gaseous S(OtBu)2⁻, doublet, anion of: bis(tert-butoxo)sulfur; ωB97X-D3(BJ); net Hirshfeld charge on the S atom -0.08 e; Hirshfeld charge on each tert-butoxo ligand -0.46 e; Hirshfeld spin population on the S atom 0.62; Hirshfeld spin population on each tert-butoxo ligand 0.19